First-principles data

cleavage of hydrogen from surface-bound CH3O, with HCHO and H both staying adsorbed, on RuAl(100) terminated by aluminum / harmonic transition-state theory on r²SCAN+rVV10//rev-vdW-DF2 (remark: the same calculation in rev-vdW-DF2 missed its lab check on barriers; a structure isn't fully relaxed) / log10 of the rate constant of the forward reaction in s⁻¹ at 200 °C -2.1 / log10 of the rate constant of the forward reaction in s⁻¹ at 300 °C 0.6 / log10 of the rate constant of the forward reaction in s⁻¹ at 400 °C 2.4 / log₁₀(k_−1/s⁻¹), reverse step, per site with θ = 1 for each reacting adsorbate, T = 300 °C 7.1
(101) surface of α-cristobalite SiO2 with 4.9 fluorine atoms per square nanometer, etch step (*O)3SiF + Cl(g) → (*O)2SiClF + *O• (Cl• breaking the Si-O back bond, from the Si side), supercell cross-section 1.63 nm² / r²SCAN+rVV10 / vibrational zero-point correction to ΔE‡ with respect to the pre-reaction adsorption complex -0.05 eV